Calculated properties

Crystal  Symmetry  Functional  Theoretical band gap by G0W0, before the exciton [eV]
SnIn₂ZnO₆  #73  G0W0@r²SCAN, before the exciton  2.98